Calculated properties

formula	case	functional	remark	result
interstitial H in amorphous In-Ga-Zn-O with an In:Ga:Zn atomic ratio of 3:2:1	simulation cell of 174 atoms, sample ID 1	r2SCAN + transition-state theory	a learned potential made the glass; the activation energy is too high, to judge by measurements	log10 of the defect diffusion coefficient in cm²/s for charge state +1 at 100 °C -15.5; log10 of the defect diffusion coefficient in cm²/s for charge state +1 at 200 °C -12.6; log10 of the defect diffusion coefficient in cm²/s for charge state +1 at 300 °C -10.7; log10 of the defect diffusion coefficient in cm²/s for charge state +1 at 400 °C -9.4
an O vacancy in amorphous In-Ga-Zn oxide (In:Ga:Zn = 3:1:1)	168-atom sample no. 6	HSE06 (relaxed in HSE06) + transition-state theory with r2SCAN prefactors	a learned potential made the glass; not checked against measurements	lg(D / cm² s⁻¹) at 100 °C, Fermi level at E_C, with trapping at charge 0 -22.7; lg(D / cm² s⁻¹) at 200 °C, Fermi level at E_C, with trapping at charge 0 -17.8
oxygen vacancy (V_O) in amorphous indium gallium zinc oxide with In:Ga:Zn = 1:1:4	simulation cell of 156 atoms, sample ID 2	r2SCAN + transition-state theory	a learned potential made the glass; not checked against measurements; corrected for the glass's own relaxation	log10 of the defect diffusion coefficient in cm²/s for charge state +2 at 100 °C -16.7; log10 of the defect diffusion coefficient in cm²/s for charge state +2 at 200 °C -13.0
O-vacancy defect in an a-Ga-Zn-O film composition of Ga:Zn = 1:5 (atomic)	simulation cell of 150 atoms, sample ID 6	r2SCAN + transition-state theory	a learned potential made the glass; not checked against measurements; corrected for the glass's own relaxation	log10 of the defect diffusion coefficient in cm²/s for charge state +2 at 100 °C -20.7; log10 of the defect diffusion coefficient in cm²/s for charge state +2 at 200 °C -16.1; log10 of the defect diffusion coefficient in cm²/s for charge state +2 at 300 °C -13.1; log10 of the defect diffusion coefficient in cm²/s for charge state +2 at 400 °C -11.2
H at an interstitial site in low-density amorphous InGaZnO4, ρ = 5.53 g cm⁻³	simulation cell of 168 atoms, sample ID 4	r2SCAN + transition-state theory	a learned potential made the glass; the activation energy is too high, to judge by measurements; corrected for the glass's own relaxation	log10 of the defect diffusion coefficient in cm²/s for charge state +1 at 100 °C -18.6; log10 of the defect diffusion coefficient in cm²/s for charge state +1 at 200 °C -15.0; log10 of the defect diffusion coefficient in cm²/s for charge state +1 at 300 °C -12.7; log10 of the defect diffusion coefficient in cm²/s for charge state +1 at 400 °C -11.1
interstitial H in amorphous In-Ga-Sn-O with an In:Ga:Sn atomic ratio of 4:1:1	simulation cell of 155 atoms, sample ID 2	HSE06 (relaxed in HSE06) + transition-state theory with r2SCAN prefactors	a learned potential made the glass; the activation energy is too high, to judge by measurements on In-Ga-Zn oxides	log10 of the defect diffusion coefficient in cm²/s for charge state +1 at 100 °C -17.4; log10 of the defect diffusion coefficient in cm²/s for charge state +1 at 200 °C -14.1; log10 of the defect diffusion coefficient in cm²/s for charge state +1 at 300 °C -12.0; log10 of the defect diffusion coefficient in cm²/s for charge state +1 at 400 °C -10.5